TaNb2O3 (P4/mmm) / r2SCAN / RMS Fermi velocity v_F,rms: 6.51 10⁵ m/s
BaPd2BiSb (P4/nmm) / r2SCAN / RMS Fermi velocity v_F,rms: 5.16 10⁵ m/s / ratio of the second-smallest to the smallest plasma frequency: 2.6